crystal  space group  system  theory  remark  ΔE$_{sub}$ [eV]
trigonal Al$_{3}$Pt$_{2}$Y  P-3m1  zinc-for-aluminum substitution (Zn$_{Al}$), sublattice concentration 1/27  r2SCAN  -  0.52
LaRuFeP2  I-4m2  Hf substituting for La, 1 in 5  PBEsol  -  1.66
Ir3In7  Im-3m  Ni substituting for Ir, 1 in 12  r²SCAN+rVV10  -  -0.06
MAX-phase AlCr$_{2}$C  -  palladium-for-chromium substitution (Pd$_{Cr}$), sublattice concentration 1/16  TM  doubtful: it includes the strain energy of another functional's geometry  1.22
tetragonal InRhIrTi  I-4m2  niobium-for-titanium substitution (Nb$_{Ti}$), sublattice concentration 1/8  PBEsol  -  0.97
cubic SnInAu  F-43m  mercury-for-indium substitution (Hg$_{In}$), sublattice concentration 1/8  r2SCAN  -  0.36
Y2Sc3InN6  C2  As substituting for N (site 1 of 3), 1 in 18  PBEsol  -  3.70
monoclinic Sn$_{3}$Pb$_{4}$S$_{4}$Se$_{3}$  Cm  chlorine-for-sulfur substitution (Cl$_{S}$) (site 3 of 4), sublattice concentration 1/12  HSE06  doubtful: it includes the strain energy of another functional's geometry  -0.30
tetragonal ordered Cs$_{0.5}$Rb$_{0.5}$NaS  P4mm  cadmium-for-sodium substitution (Cd$_{Na}$), sublattice concentration 1/8  LDA  doubtful: it includes the strain energy of another functional's geometry  2.02
4H-Ag  P63/mmc  Sb substituting for Ag (site 1 of 2), 1 in 36  MACE-MPA-0 (machine-learned potential)  -  0.10
alpha-V$_{2}$Zn$_{3}$O$_{8}$  -  tellurium-for-zinc substitution (Te$_{Zn}$) (site 1 of 2), sublattice concentration 1/6  HSE06  doubtful: it includes the strain energy of another functional's geometry  4.08
chalcopyrite AlCuS$_{2}$  I-42d  phosphorus-for-aluminum substitution (P$_{Al}$), sublattice concentration 1/8  HSE06  doubtful: it includes the strain energy of another functional's geometry  4.62